Calculated properties

Calculations on SnHfSe2Te2 (Pm) (-3% biaxial strain in the (001) plane, other dimensions held) with r2SCAN+D3(BJ) yield an average nearest-neighbour interatomic distance of 2.733 Å, a shortest Se–neighbor distance in the first coordination shell of 2.574 Å and a maximum first-shell bond length around selenium of 2.800 Å.
With DFT (PBEsol), we obtain for AlCo2Mn2Ti2Ge (P-4m2) (on the lattice of Ti2Mn2Ir2AlGe) an average nearest-neighbour interatomic distance of 2.569 Å and a ⟨d⟩ from the Co site to its 8 NNs of 2.575 Å.
Calculations on Al8N4AsP3 (Cm) (+2.25% uniaxial strain along [010], other dimensions held) with HSE06 hybrid DFT yield an average nearest-neighbour interatomic distance of 2.026 Å, a shortest N–neighbor distance in the first coordination shell of 1.909 Å and a maximum first-shell bond length around nitrogen of 2.058 Å.
Calculations on ordered TaSb0.5As0.25P0.25 (P-3m1) (on the lattice of Hf4Sb2AsP) with r2SCAN meta-GGA yield an average nearest-neighbour interatomic distance of 2.657 Å and an average distance from the Ta site to its first coordination shell of 2.694 Å.
With r2SCAN meta-GGA, we obtain for ordered W0.6Mo0.4 (Fmmm) (+1.5% uniaxial strain along [001], other dimensions held) an average nearest-neighbour interatomic distance of 2.747 Å, a shortest W–neighbor distance in the first coordination shell of 2.747 Å and a maximum first-shell bond length around tungsten of 2.766 Å.
Calculations on hafnium zirconium platinum sulfide (HfZrPtS6) (P3m1) (on the lattice of HfTiPtS6) with r2SCAN+D3(BJ) yield an average nearest-neighbour interatomic distance of 2.474 Å and a ⟨d⟩ from the Zr site to its 6 NNs of 2.531 Å.
With r2SCAN meta-GGA, we obtain for intermetallic PtLi7 (Fm-3m) (+2% biaxial strain in the (001) plane) (remark: doubtful) an average nearest-neighbour interatomic distance of 2.777 Å and a shortest Li–neighbor distance in the first coordination shell of 2.777 Å.
With r2SCAN meta-GGA, we obtain for intermetallic Ca5Au4Mg (P4/mmm) (+2.4% uniaxial strain along [001], other dimensions held) an average nearest-neighbour interatomic distance of 3.169 Å, a shortest Au–neighbor distance in the first coordination shell of 3.101 Å and a maximum first-shell bond length around gold of 3.179 Å.
With DFT (PBEsol), we obtain for Mn4Co3Ni (Amm2) (on the lattice of Ti4Co3Ni) an average nearest-neighbour interatomic distance of 2.490 Å and an average distance from the Mn site to its first coordination shell of 2.583 Å.
Calculations on intermetallic CoPt3 (Pm-3m) (+2% biaxial strain in the (110) plane, other dimensions held) with DFT (PBEsol) yield an average nearest-neighbour interatomic distance of 2.706 Å, a shortest Co–neighbor distance in the first coordination shell of 2.706 Å and a maximum first-shell bond length around cobalt of 2.760 Å.
Calculations on lead cadmium selenide (PbCdSe2) (C2/m) (on the lattice of PbHgSe2) with r2SCAN meta-GGA yield an average nearest-neighbour interatomic distance of 2.907 Å and a ⟨d⟩ from the Cd site to its 6 NNs of 2.919 Å.
Calculations on manganese germanide (Mn2Ge) (P63/mmc) (+2.25% biaxial strain in the (0001) plane, other dimensions held) with DFT (PBEsol) yield an average nearest-neighbour interatomic distance of 2.448 Å, a shortest Mn–neighbor distance in the first coordination shell of 2.427 Å and a maximum first-shell bond length around manganese of 2.728 Å.